Computed values

At the r²SCAN level, LiBe(CO3)F (#146) shows a volume of 12 Å³ per atom.
According to r²SCAN, Tl4MoO5 (#9) has a volume of 23 Å³ per atom.